interstitial oxygen near the interface between amorphous HfO2 and the underlying amorphous In3GaZn2O8, charge-dependent bonding (+2: 3 Hf + 1 O, -2: 3 Hf), 2.8 Å within a-HfO2 from interface 1 by HISS (remark: one site in one model; the glass itself may hold the carrier; the defect moves or rebonds away from this site; the same calculation in HSE06 missed its lab check) => trap energy ET − EV for the +2/0 transition, with respect to the a-In3GaZn2O8 valence band 0.10 eV
near-interfacial V_O in an amorphous Al2O3/In3GaZn2O8 bilayer, both layers amorphous, a-Al2O3 side, 3.2 Å from interface 1, site with 3 Al nearest neighbors by DFT (r2SCAN) (remark: one site in one model; one charge is only metastable; not converged with the cell's size; a lower structure may be missing; the same calculation in HSE06 missed its lab check) => trap energy ET − EV for the +2/+1 transition, with respect to the a-In3GaZn2O8 valence band 3.50 eV, trap energy ET − EV for the +2/0 transition, with respect to the a-In3GaZn2O8 valence band 2.70 eV